DFT results

We ran DFT-r2SCAN on monoclinic Ca2PdGa3 (space group Cm) and found that its CIELAB lightness L* is 80, its colour parameter a* is -1, its CIE b* is 0.00 and its CIELAB chroma C* is 1.
We ran r2SCAN+rVV10 on triclinic C8H8N2O2 (space group P-1) and found that its 2p-projected electron count per C site in the occupied bands is 2.8, its occupied C 2p band center relative to the valence band maximum is -4.77 eV, its 1s-projected electron count per H site in the occupied bands is 0.7, its occupied H 1s band center relative to the valence band maximum is -5.49 eV, its 2p-projected electron count per O site in the occupied bands is 4.4 and its occupied O 2p band center relative to the valence band maximum is -3.50 eV.
When orthorhombic Sc2Cu3 (space group Cmce) is calculated with DFT-r2SCAN, the absorption cross section per unit volume of a small sphere in water from 400 to 700 nm is 23 μm²/μm³ and the absorption cross section per unit volume of a small sphere in water from 700 to 1350 nm is 4.9 μm²/μm³.
When rhombohedral Y2IrZn16 (space group R3m) is calculated with DFT-r2SCAN, the resistivity × MFP, worst axis is 23.1 ×10⁻¹⁶ Ω m².
When orthorhombic Ba3SrPtBi2 (space group Immm) is calculated with DFT-HSE06, the calculated energy gap is 0.8 eV.
We ran DFT-HSE06 on tetragonal RbKYb2P2 (space group P4mm) and found that its calculated min. direct gap is 1.59 eV, its bandgap calculated with spin–orbit coupling (SOC) is 1.05 eV and its calculated minimum direct band gap with spin-orbit coupling is 1.09 eV.
We ran DFT-r2SCAN on rhombohedral NaY2TaO6 (space group R3) and found that its abs(CQ) for Ta is 471 MHz and its position of the highest-frequency peak in the tantalum NQR spectrum is 101 MHz.
When cubic Mg17In12 (space group I-43m) is calculated with DFT-r2SCAN, the ε′(633 nm) is -37 and the imaginary permittivity ε″ at 633 nm is 25.